compound, symmetry, method, net magnetization [μB/atom]
monoclinic YCeNa2Te4, "P2/m, monoclinic", r²SCAN+rVV10, 0.00
cubic Mn3Si, "Pm-3n, cubic", r²SCAN, 0.00
tetragonal InNiTe2, "I-42d, tetragonal", r²SCAN+rVV10, 0.16
tetragonal Pd6NbTi, "P4/mmm, tetragonal", r²SCAN, 0.00
triclinic Rb2Ni(H2P2O7)2·2H2O, "P-1, triclinic", r²SCAN+U, 0.06
monoclinic TiScRbBr6, "C2/c, monoclinic", r²SCAN+U+rVV10, 0.22
cubic Pt2Fe2O7, "Fd-3m, cubic", r²SCAN+U, 0.00
tetragonal CuBF5, "P4/n, tetragonal", r²SCAN+U, 0.00
orthorhombic WRb2Br5Cl, "Fmm2, orthorhombic", r²SCAN+U+rVV10, 0.00
tetragonal RuCoHfSc, "P4mm, tetragonal", r²SCAN, 0.00
tetragonal Ir4CrTi5, "P4/mmm, tetragonal", r²SCAN, 0.00
cubic AlCo3, "Fm-3m, cubic", r²SCAN, 1.22